Benchmark for Al(OH)2F (P21/c)

Density
- calculated, r2SCAN+rVV10: 2.89 g/cm³
- experiment: 2.82 g/cm³ (zharchikhite, single crystal, X-ray density)
- experiment: 2.81 g/cm³ (zharchikhite, single crystal, measured specific gravity)